{"formula": "(2×1)-reconstructed silicon (100) surface with one fluorine atom bonded to each dimer atom", "case": "one impact of a neutral 50 eV Ar atom, incidence normal to the surface, impact site 0.1 Å from the uppermost Si atom, passing 0.59 Å from F sitting 1.5 Å above the top and 0.10 Å from Si sitting at the top, target at 0 K, depths relative to the host's topmost atom, positive down", "xc": "r²SCAN molecular dynamics", "remark": "one trajectory, not a mean", "projectile depth in the 0.8 fs snapshot [angstrom]": -4.69, "projectile depth in the 5 fs snapshot [angstrom]": -4.04, "projectile depth in the 9.2 fs snapshot [angstrom]": -3.39, "projectile depth in the 13.6 fs snapshot [angstrom]": -2.75, "projectile depth in the 16.7 fs snapshot [angstrom]": -2.37, "projectile depth in the 19.1 fs snapshot [angstrom]": -2.14}
{"formula": "4H-silicon carbide", "sg": "No. 186", "case": "Be–H defect pair (Be(Si)–H(i)), lowest-energy structure taken separately for each charge", "xc": "HSE06", "remark": "its two charges lie on unlike sites or axes; not checked against measurements", "ε(0/-1) − E_VBM at ΔV/V = -1.5% (hydrostatic) [eV]": 0.317, "ε(0/-1) − E_VBM at ΔV/V = +1.5% (hydrostatic) [eV]": 0.324, "ε(0/-1) − E_VBM at -2% biaxial (001) strain [eV]": 0.283, "ε(0/-1) − E_VBM at +2% biaxial (001) strain [eV]": 0.239, "thermodynamic transition level (0/-1) relative to the valence band maximum, uniaxial stress along [100] giving -1% strain, energetically preferred orientation [eV]": 0.295, "thermodynamic transition level (0/-1) relative to the valence band maximum, uniaxial stress along [100] giving +1% strain, energetically preferred orientation [eV]": 0.317}
{"formula": "amorphous Al2O3 with one added Ta atom", "case": "q = +1, EF = Eg/2 above the VBM, average of the lowest-energy sites of all cells", "xc": "HSE06 on r²SCAN geometries", "remark": "not checked against measurements; a learned potential made the glass", "dissolution energy with respect to a free Ta atom [eV]": -4.85}
{"formula": "reaction Rh(C2H4)2(Cp)* + O* → Rh(cyclo[CCHCHCHCH])(C2H4)2* + OH* on Rh(211) precovered with 7.9 O per nm²", "case": "cell cross-section 1.78 nm^2", "xc": "r²SCAN+rVV10//rev-vdW-DF2", "remark": "the same calculation in rev-vdW-DF2 missed its lab check on clean surfaces' barriers; the layer rearranges into a higher form than its reference, and a lower one may exist; an adsorbate's ring lies on the surface, and has nearly left its metal; an adsorbed state may be short-lived; the slab's lower magnetic state isn't used", "Ea relative to separately adsorbed reactants [eV]": 1.27}